DFT results

* Ba$_{3}$WN$_{3}$ (Cmcm, orthorhombic): MACE-MPA-0 (machine-learned potential) (remark: without LO-TO splitting) maximum zone-center phonon frequency (no LO-TO splitting) 718 cm-1
* PbBi$_{2}$HfO$_{6}$ (R3, rhombohedral): PBEsol (remark: without LO-TO splitting) maximum zone-center phonon frequency (no LO-TO splitting) 607 cm-1
* BaTiS$_{4}$ (C2/c, monoclinic): MACE-MPA-0 (machine-learned potential) (remark: without LO-TO splitting) maximum zone-center phonon frequency (no LO-TO splitting) 470 cm-1
* carbon ditelluride (Cmce, orthorhombic), at p = 1.5 GPa: r²SCAN+D3(BJ) (remark: without LO-TO splitting) maximum zone-center phonon frequency (no LO-TO splitting) 1089 cm-1
* Zn$_{2}$SeTe (P3m1, trigonal): PET-OMAD-S (machine-learned potential) (remark: without LO-TO splitting) maximum zone-center phonon frequency (no LO-TO splitting) 228 cm-1
* zirconium monophosphide (P6$_{3}$/mmc, hexagonal): PET-OMat-S (machine-learned potential) (remark: without LO-TO splitting) maximum zone-center phonon frequency (no LO-TO splitting) 341 cm-1
* TlUF6 (R-3): PBEsol (remark: without LO-TO splitting) maximum zone-center phonon frequency (no LO-TO splitting) 590 cm-1
* SrMg2P2O8 (R3m): SevenNet-l3i5 (machine-learned potential) (remark: without LO-TO splitting) maximum zone-center phonon frequency (no LO-TO splitting) 1154 cm-1
* RbTlZn$_{2}$As$_{2}$ (P$\bar{3}$m1, trigonal): PET-OMat-S (machine-learned potential) (remark: without LO-TO splitting) maximum zone-center phonon frequency (no LO-TO splitting) 224 cm-1
* InGaAl8As4P6 (Pm): PBEsol (remark: without LO-TO splitting) maximum zone-center phonon frequency (no LO-TO splitting) 449 cm-1
* scandium niobate (C2/c, monoclinic): SevenNet-0 (machine-learned potential) (remark: without LO-TO splitting) maximum zone-center phonon frequency (no LO-TO splitting) 771 cm-1
* CrHfF$_{6}$ (R$\bar{3}$, rhombohedral): MACE-MPA-0 (machine-learned potential) (remark: without LO-TO splitting) maximum zone-center phonon frequency (no LO-TO splitting) 592 cm-1
* TiIrRhAl (I$\bar{4}$m2, tetragonal): PBEsol (remark: without LO-TO splitting) maximum zone-center phonon frequency (no LO-TO splitting) 336 cm-1
* CoNiAl2 (P4/mmm): r²SCAN (remark: without LO-TO splitting) maximum zone-center phonon frequency (no LO-TO splitting) 395 cm-1
* In$_{2}$BAl$_{5}$N$_{8}$ (Cm, monoclinic): PET-OMAD-S (machine-learned potential) (remark: without LO-TO splitting) maximum zone-center phonon frequency (no LO-TO splitting) 859 cm-1
* As$_{5}$P, 2D slab, strained +3% along both in-plane axes: LDA (remark: without LO-TO splitting) maximum zone-center phonon frequency (no LO-TO splitting) 364 cm-1